Computed values

According to HSE06 ΔSCF on r2SCAN+rVV10 geometries, a surface Hf atom (bonded to 3 O and 3 F, and to Cl of the adsorbate; 2.2 Å below the adsorbate-free surface's top heavy atom) beside intact adsorbed SiMe3Cl on monoclinic HfO2(-111) fluorinated to 18.3 F atoms/nm² (0.76 nm⁻² coverage) (remark: its lab check passed, but had no case like this; the surface is metastable, as it has a lower form; its calibration, in a metal, may not carry over; a bond of the surface opens; less sure for a transition metal in a compound) has a Hf 4f7/2 binding energy (referenced to the vacuum level of the adsorbate-free surface, calibrated to one measured line) of 24.79 eV.
According to PBEsol ΔSCF on r2SCAN+rVV10 geometries, a Hf atom (in C8H21HfN2O2; bonded to O and 2 N, and to 2 O of the surface) of the adsorbed product of the step O-Hf(NEtMe)3* + glycol → O-Hf(NEtMe)2(OCH2CH2OH)* + HNEtMe (earlier: Hf(NEtMe)4 binds at O-H and loses NEtMe as HNEtMe) on α-cristobalite SiO2(101) with 4.9 single silanols per nm² (coverage 0.61 per nm²) (remark: its lab check passed, but had no case like this; its calibration, in a metal, may not carry over; the product may have lower forms; less sure for a transition metal in a compound) has a Hf 4f7/2 binding energy (referenced to the vacuum level of the adsorbate-free surface, calibrated to one measured line) of 21.06 eV.
According to r2SCAN ΔSCF on r2SCAN+rVV10 geometries, a Hf atom (in C6H16HfN2; bonded to 2 N, and to 3 O of the surface) of the adsorbed product of the step O-H* + O-Hf(NEtMe)3* → (O)2Hf(NEtMe)2* + HNEtMe (earlier: Hf(NEtMe)4 binds at O-H and loses NEtMe as HNEtMe) on (0001)-oriented α-Al2O3 with its surface hydroxylated to 15.3 bridging OH per nm² (0.73 nm⁻² coverage) (remark: its lab check passed, but had no case like this; its calibration, in a metal, may not carry over; the product may have lower forms; less sure for a transition metal in a compound) has a Hf 4f7/2 binding energy (referenced to the vacuum level of the adsorbate-free surface, calibrated to one measured line) of 19.74 eV.